We ran rev-vdW-DF2 on a two-dimensional structure of ordered W0.5Mo0.5Te2 and found that its lowest optical phonon at the zone centre (negative if imaginary) is 72.99 cm⁻¹.
When Na2ScBiSb in P4/nmm (under an applied pressure of 2 GPa) is calculated with PBEsol, the calculated band gap is 0.00 eV.
We ran GFN1-xTB (tight binding) on ordered Si0.5Ge0.25Sn0.25 in Cm (-3.6% [100] uniaxial strain) and found that its energy relative to the unstrained cell is -0.547 meV/atom and its uniaxial stress, positive in tension is -1.861 GPa.
When ordered MnSe0.5Te0.5 in P3m1 is calculated with PBEsol (remark: not the ground state), the net moment is 2.49 μB/atom.
We ran PBE on Ga4P3As in Amm2 (remark: without LO-TO splitting) and found that its top optical phonon is 344 cm-1.
We ran PET-OMat-S (machine-learned potential) on HfSiC2 in P3m1 and found that its energy of formation is -0.12 eV/atom.
When Ge5C3 in P-43m is calculated with LDA, the energy of formation is 0.61 eV/atom.
We ran PW91 on Pb2ZrTiO6 in P4/mmm and found that its calculated band gap is 1.68 eV.
We ran r²SCAN on PbZr2CGe2 in I-4m2 (remark: doubtful) and found that its density of states within about 0.2 eV of the Fermi level is 0.426 states/eV per atom.
We ran PBE+U on Mn3NiSi2O8 in Imma and found that its largest spin moment on one atom is 4.630 μB.
When LaMnPS in P4/nmm is calculated with LDA, the net moment is 0.38 μB/atom.
We ran PET-OMat-S (machine-learned potential) on TaVP2 in P4/mmm (remark: not the ground state) and found that its lowest optical phonon at the zone centre (negative if imaginary) is -128.6 cm⁻¹.
We ran PBEsol on Sr3HfTi2O9 in Cmmm (under biaxial strain of -2% in the (001) plane) and found that its volume is 12.1 Å³/atom.
We ran LDA on Ag5InSnSb in Pmm2 (under biaxial strain of -3% in the (001) plane) and found that its calculated band gap is 0.00 eV.
When PbFe2ZrO6 in R3 (-1% [0001] uniaxial strain) is calculated with PBE, the volume is 12.2 Å³/atom.
When NaLi2H3 in P-3m1 (+2% [11-20] uniaxial strain) is calculated with GW (G₀W₀@PBE), the calculated smallest direct gap is 5.846 eV.